Simulation summary

compound	space group	case	method	result
Zr5NiSb3	P63/mcm	-	r²SCAN	calculated energy band gap 0.0 eV
monoclinic Ga6Mn	P2_1/m, no. 11	(001) face	r²SCAN	vacuum work function 4.2 eV